Calculated properties

formula  symmetry  system  theory  bulk modulus K [GPa]  observed
TaN  Fm-3m  on the lattice of ZrN  DFT (PBEsol)  203  unstrained TaN (phase not stated): bulk modulus 288 GPa
Ge3Sn3N8  P-6  -  PET-OMAD-S+D3(BJ) (machine-learned potential)  97  -